Calculated properties

When an O atom (bonded to 1 In, 1 Ga and 1 Zn at 1.83 to 2.13 Å) in amorphous InGaZnO4 of low density (5.53 g/cm³) (defect-free, quenched sample 2) is calculated with r2SCAN with semicore states (remark: such values missed their lab check; a learned potential made the glass), the ¹⁷O quadrupolar coupling constant C_Q is 4.84 MHz.